HfWN(11-20) surface (P3m1, trigonal), 7.8 Å film | r2SCAN+D3(BJ) | E_vac − E_F 3.35 eV
Rh₂Pd(100) surface (I4/mmm, tetragonal), 5.4 Å film | DFT (r2SCAN) | average nearest-neighbor distance 2.590 Å | separation of the film's two opposite outermost atomic planes 3.893 Å | min. internuclear distance 2.551 Å
Ti₃CoAl₈ (P2/m, monoclinic), neutral aluminum vacancy (V_Al) (site 3 of 5), 24-atom cell | HISS | DOS within ~0.4 eV of E_F 0.359 states/eV per atom
Ta₃Nb₂V₂N₇ (P3m1, trigonal), tin atom occupying a niobium lattice site (Sn_Nb) (site 1 of 2), 12.5% Sn | DFT-PBEsol | calculated energy separation between the highest filled and lowest empty states 0.000 eV
YPd₇Si₂(100) surface (I4/mmm, tetragonal), 8.0 Å film | hybrid DFT (HSE06) | calculated band gap 0.00 eV
Ir₂Co₂NiAl₅, (110) slab, about 8 Å thick ({101} on the underlying tetragonal axes), with Ag for the outermost Al | DFT (LDA) | E_vac − E_F 4.45 eV
U₂TlSe₆(100) surface (Immm, orthorhombic), 5.9 Å film | DFT-PBEsol | E_vac − E_F 4.05 eV
NbOCl₂Br (C2, monoclinic), sulfur atom occupying a bromine lattice site (S_Br), 1 in 6 | HSE06+D3(BJ) (remark: doubtful) | calculated max. energy gap near E_F 1.818 eV
AuAsTe(010) surface (Cm, monoclinic), 6.0 Å film | hybrid DFT (HSE06) | ionization energy 5.11 eV
ordered Ta₀.₅Nb₀.₅MoP₂ (P3m1, trigonal), neutral phosphorus vacancy (V_P) (site 7 of 8), 48-atom cell | vdW-DF2 | DOS within ~0.4 eV of E_F 0.489 states/eV per atom
Mg₆ZnGa (Amm2, orthorhombic), neutral zinc vacancy (V_Zn), 32-atom cell, from the pure elements | AM05 (remark: doubtful: it includes the strain energy of another functional's geometry) | defect formation energy 0.90 eV
Cs₂RuCl₂Br₄ (I4/mmm, tetragonal), neutral chlorine-on-bromine antisite (Cl_Br), 36-atom cell | hybrid DFT (HSE06) (remark: doubtful) | calculated max. energy gap near E_F 1.506 eV | calculated energy separation between the highest filled and lowest empty states 1.506 eV
YSc₂Al₃N₆ (P-3m1, trigonal), neutral scandium vacancy (V_Sc), 48-atom cell | SCAN+rVV10 (remark: doubtful: the moment doesn't fit the electron count, so bands are partly filled on this k-mesh) | total magnetic moment per cell 2.095 Bohr magnetons | largest atomic spin magnetic moment 0.295 Bohr magnetons
ordered Mg₀.₂₅Zn₀.₇₅Pd (P4/mmm, tetragonal), neutral magnesium vacancy (V_Mg), 32-atom cell, from the pure elements | hybrid DFT (HSE06) (remark: doubtful: it includes the strain energy of another functional's geometry) | defect formation energy 2.13 eV
Pd₂Ni₃GeSi₃(010) surface (Amm2, orthorhombic), 21.5 Å film | hybrid DFT (HSE06) | DOS within ~0.2 eV of E_F 0.310 states/eV per atom
ScMnSi(100) surface (P4/nmm, tetragonal), 3.7 Å film | DFT-PBEsol | calculated band gap 0.00 eV
Au₃In₃BiSb₂ (P3m1, trigonal) | DFT-PBEsol | lowest ω_opt(Γ) (< 0 if imaginary) 25.49 cm-1
IrAl₃ (P6₃/mmc, hexagonal), tin atom occupying an iridium lattice site (Sn_Ir), 25% Sn | DFT-PBEsol | DOS within ~0.4 eV of E_F 0.225 states/eV per atom
ordered AgGaS₀.₅Te₁.₅ (C2, monoclinic), antimony atom occupying a tellurium lattice site (Sb_Te) (site 1 of 2), 1 in 12 | HISS (remark: doubtful) | calculated max. energy gap near E_F 0.794 eV
Y₂PbTe₄(001) surface (C2/m, monoclinic), 20.4 Å film | BEEF-vdW | calculated E_g^dir 0.711 eV
HfZr₂Rh₃(001) surface (Immm, orthorhombic), 14.9 Å film | DFT (LDA) (remark: doubtful: it includes the strain energy of another functional's geometry) | surface energy γ 1.91 J m⁻²
ordered In₀.₇₅Ga₀.₂₅Sb (I-42m, tetragonal), boron atom occupying a gallium lattice site (B_Ga), 1 in 4 | HISS | calculated max. energy gap near E_F 0.789 eV | calculated energy separation between the highest filled and lowest empty states 0.789 eV
Mo₃VS₃Se₅ (P3m1, trigonal), titanium atom occupying a molybdenum lattice site (Ti_Mo) (site 1 of 3), 1 in 9 | rVV10 | DOS within ~0.4 eV of E_F 0.390 states/eV per atom | degree of spin polarisation around E_F -14.47 % | largest atomic spin magnetic moment 0.776 Bohr magnetons
Ti₅Co₆Ni (Immm, orthorhombic) | hybrid DFT (HSE06) | calculated band gap 0.00 eV
CoPtNi₂(100) surface (I-4m2, tetragonal), 3.6 Å film | PBEsol+DMFT | highest long-lived on-site d-electron moment in the paramagnetic (PM) phase 1.872 Bohr magnetons | largest instantaneous d-shell magnetic moment 1.977 Bohr magnetons
TiTaNiAu(110) surface (P4mm, tetragonal), 9.0 Å film | hybrid DFT (HSE06) | calculated band gap 0.00 eV
ordered Hf₀.₅Zr₀.₅Ga₃ (P4/mmm, tetragonal), neutral gallium vacancy (V_Ga) (next to 8 Ga, 2 Hf and 2 Zr), 32-atom cell, from the pure elements | DFT (r2SCAN) (remark: doubtful) | defect formation energy 0.20 eV
Y₄ZnGa₃(100) surface (Imm2, orthorhombic), 9.9 Å film | hybrid DFT (HSE06) | E_vac − E_F 3.19 eV
CaIrP(100) surface (I4₁md, tetragonal), 8.3 Å film | vdW-DF2 | DOS within ~0.2 eV of E_F 0.466 states/eV per atom
ordered ScMnSi₀.₅Ge₀.₅ (Pmn2₁, orthorhombic) | DFT (r2SCAN) (remark: not the ground state) | mean Ge–neighbor distance (9 nearest neighbors) 2.726 Å
Zr₃Pt₂PdAlIn₂ (Amm2, orthorhombic) | MS-B86bl | volume 18.8 A^3/atom
La4Ge2As (I-42d) | HISS | DOS within ~0.4 eV of E_F 0.633 states/eV per atom